1. TaCuGe [Pnma], (001) surface, 14.7 Å film: HSE06 hybrid DFT density of states within about 0.2 eV of the Fermi level 0.296 states/eV per atom